Calculated properties

Ba₆Sr₅CaMg₄ (C2/m, no. 12); PBEsol; calculated band gap 0.0 eV
Na₂MgHgF₆ (R3, no. 146), R3 ordering, 46% unlike pairs; rMS-RPBEl (remark: doubtful: it includes the strain energy of another functional's geometry); configurational energy relative to the ordered R3 structure containing 100% unlike pairs 9.862 meV/atom
CuZnP2O7 (C2/m); PBEsol (remark: not the ground state); average DOS within approximately ±0.4 eV of the Fermi level 0.189 states/eV per atom; spin polarization near E_F -38.62 %; maximum site-projected spin moment 0.644 μB; energy difference ΔE with respect to the C2 ordered configuration 1.894 meV/atom
tetragonal TiIr; HSE06; average DOS within approximately ±0.2 eV of the Fermi level 0.581 states/eV per atom; mean magnitude of the group velocity on the Fermi surface 5.795 10⁵ m/s